DFT results

Q: What does transition-state theory on r²SCAN+rVV10 (no better than guessing on published processes) give for the initial uptake of (1-ethyl-1,4-cyclohexadiene)(ethylbenzene)ruthenium with no inhibitor on clean ruthenium (0001) versus OH-terminated amorphous TiO2 (4.1 OH/nm²) (precursor gas at 10 Pa) (remark: this method missed its lab check on sticking probabilities; first steps on ideal surfaces, not a film's selectivity; one patch of a glass that a learned potential made; the limits are for a further step that takes 1 s or no time; this approach missed its lab check on selectivity; uptake on Ru(0001) may be too high; uptake on TiO2 is rough)?
A: The lower bound on the uptake rate on Ru(0001) relative to that on TiO2 at 150 °C, as log10 is 0.0, the lower bound on the uptake rate on Ru(0001) relative to that on TiO2 at 250 °C, as log10 is 1.7, the lower bound on the uptake rate on Ru(0001) relative to that on TiO2 at 350 °C, as log10 is 2.5, the upper bound for the uptake rate on Ru(0001) relative to that on TiO2, as log10, at 150 °C is 3.3, the upper bound for the uptake rate on Ru(0001) relative to that on TiO2, as log10, at 250 °C is 6.5 and the upper bound for the uptake rate on Ru(0001) relative to that on TiO2, as log10, at 350 °C is 5.8.